DFT results

Si2CGe (space group P-4m2) was studied in PBE+D3 (remark: doubtful: it includes the strain energy of another functional's geometry), where its energy of formation equals 0.3 eV/atom.

trigonal ordered Ge₀.₇₅Si₀.₂₅ (space group P3m1, #156) was studied in PBE+D3, where its energy of formation equals 0.0 eV/atom.

Within WC, Hg2Be3S4Se (space group R3m) (remark: doubtful: it includes the strain energy of another functional's geometry) is found to have an energy of formation of -0.6 eV/atom.

Within PET-MAD-S 1.6+D3(BJ) (machine-learned potential), Mg3S2Se (space group R3) is found to have an energy of formation of -1.6 eV/atom.